Calculated properties

We ran PET-OMAD-S (machine-learned potential) on a neutral Te monovacancy (V_Te) (site 2 of 3) in a sheet of Mo2SeTe3 (36-atom supercell, elemental reference states) and found that its formation enthalpy is 1.90 eV. We ran rVV10 on a neutral Hf monovacancy (v_Hf) (site 1 of 2) in hafnium zirconium vanadium selenide Hf2ZrVSe8 [No. 10] (24-atom supercell, elemental reference states) and found that its formation enthalpy is 5.59 eV. We ran HSE06+D3(BJ) on Pb replacing Sn (Pb_Sn) in TaSn2S4Se2 [No. 164] (1/8 substitution) and found that its density of states within about 0.4 eV of the Fermi energy is 0.206 states/eV per atom. When the barium silver tin germanide Ba2Ag4Sn3Ge [No. 115] is calculated with DFT (r2SCAN), the density of states within about 0.4 eV of the Fermi energy is 0.457 states/eV per atom. When the barium magnesium gallium arsenide Ba2MgGa2As4 [No. 12] is calculated with WC (remark: doubtful: it includes the strain energy of another functional's geometry), the E_form is -0.79 eV per atom. We ran optB88-vdW on neutral Li in an interstitial position (Li_i) in Sc2GeSe4 [No. 160] (28-atom supercell, elemental reference states) (remark: doubtful: it includes the strain energy of another functional's geometry) and found that its formation enthalpy is -1.59 eV. We ran hybrid DFT (HSE06) on GaPb7S4Te4 [No. 1] (two widely spaced dopants) and found that its computed highest occupied to lowest unoccupied eigenvalue gap is 0.000 eV. We ran DFT (r2SCAN) on La substituting for Zr in ZrGeO4 [I41/a] (1 in 4) and found that its net μ_spin per cell is 1 μB and its maximum local spin moment is 0.238 μB. We ran PET-OMAD-S (machine-learned potential) on Ga replacing In (Ga_In) (site 1 of 2) in In2Al4N5As [No. 156] (1/6 substitution) and found that its substitution energy is -1.49 eV. When a neutral In monovacancy (V_In) (site 4 of 4) in Mg2In9Sn intermetallic [No. 123] (24-atom supercell, elemental reference states) is calculated with PET-MAD-S 1.6 (machine-learned potential), the formation enthalpy is 0.28 eV. When a neutral Mn vacancy (site 2 of 2) in CrMn3S6 [R-3] (30-atom cell, from the pure elements) is calculated with hybrid DFT (HSE06) (remark: doubtful: it includes the strain energy of another functional's geometry), the formation enthalpy is 2.09 eV. When a (1 1 0) slab of BaCaZn intermetallic [No. 129] (10.9 Å thick film) is calculated with BEEF-vdW, the density of states within about 0.2 eV of the Fermi energy is 1.101 states/eV per atom. When Cd3S2Se(0 1 0) [No. 43] (6.3 Å thick film) is calculated with hybrid DFT (HSE06), the electron affinity (EA) is 3.78 eV. When ScHf2Co4Si4 [C2/m] is calculated with EV93, the density of states within about 0.4 eV of the Fermi energy is 0.639 states/eV per atom. We ran HISS on Rh2NiAl [Fm-3m] and found that its density of states within about 0.2 eV of the Fermi energy is 0.508 states/eV per atom, its spin polarization ratio near the Fermi energy is -77.89 % and its maximum local spin moment is 1.355 μB. We ran r²SCAN+D3(BJ)-ATM on the (100) surface of Sc2Se [Pnma] (3.6 Å film) and found that its density of states within about 0.2 eV of the Fermi energy is 1.341 states/eV per atom.